Computed values

We ran GGA-PBE on Mo1 N2 Zr1 (space group R-3m) (lattice parameters set to TiMoN<sub>2</sub> values) and found that its D(E) averaged from about 0.2 eV below to about 0.2 eV above E<sub>F</sub> is 0.429 states/eV per atom and its ⟨v<sub>F</sub>⟩ is 6.197 10⁵ m/s.
When Hf1 Ir1 Si4 Ti2 (space group Pm) ((001) in-plane biaxial strain of -3%) is calculated with GGA-PBE, the D(E) averaged from about 0.2 eV below to about 0.2 eV above E<sub>F</sub> is 0.476 states/eV per atom.
When Re2 S2 Se1 Te1 (space group P3m1) is calculated with LDA, the D(E) averaged from about 0.2 eV below to about 0.2 eV above E<sub>F</sub> is 0.672 states/eV per atom.
When Co2PtNi (space group Cmmm) is calculated with GGA-PBEsol, the D(E) averaged from about 0.2 eV below to about 0.2 eV above E<sub>F</sub> is 1.110 states/eV per atom, the ⟨v<sub>F</sub>⟩ is 3.195 10⁵ m/s, the spin polarization near the Fermi level is -67.41 % and the largest single-site spin moment (m<sub>max</sub>) is 1.690 μB.